Simulation summary

When orthorhombic cadmium diphosphide is calculated with r2SCAN with HSE06 band edges, the Fermi-level limit for hole doping measured upward from the top of the valence band is -0.31 eV and the n-type doping limit below the CBM is 0.00 eV.